Crystal & Symmetry & System & Functional & Remark & Dominant Raman peak position (700–1400 cm⁻¹ window) [cm⁻¹] \\
\hline
MgScAlO$_{4}$ (magnesium scandium aluminum oxide) & P2$_{1}$/m, No. 11 & - & r2SCAN+rVV10 & with a line 73% as strong at 814 cm⁻¹ & 749 \\
Al$_{2}$CO & Pna2$_{1}$, No. 33 & - & r2SCAN+rVV10 & with a line 74% as strong at 783 cm⁻¹ & 723 \\
beta-Si$_{3}$N$_{4}$ & - & - & DFT-r2SCAN & with a line 86% as strong at 1048 cm⁻¹ & 864 \\
TlV$_{3}$O$_{9}$ (thallium vanadium oxide) & C2/c, No. 15 & window: 700 1400 & DFT-r2SCAN & with a line 71% as strong at 987 cm⁻¹ & 820 \\